Computed values

| formula | space group | system | functional | remark | isotropic hyperfine parameter a for ²⁷Al [MHz] | ²⁷Al dipolar hyperfine coupling b (A∥ = a_iso + 2b) [MHz] |
|---|---|---|---|---|---|---|
| wurtzite AlN | P63mc | B on Al's site next to Li on Al's site, charge -1, spin 1/2, about C1 symmetry, nucleus: Al with 4 N at 1.88 to 1.93 Å, 4.31 Å from the atom with the most spin | HSE | the isotropic part lacks core polarization | 8.93 | 2.71 |
| corundum (Al2O3) | - | substitutional zirconium on the aluminum site neighboring hydrogen at an interstitial site, charge +1, spin 1/2, about C1 symmetry, nucleus: Al with 6 O at 1.88 to 1.94 Å and 1 H at 1.95 Å, 1.95 Å from the atom with the most spin | PBEsol on HSE06 geometries | this charge is never the stable one; the isotropic part lacks core polarization | -8.52 | 0.85 |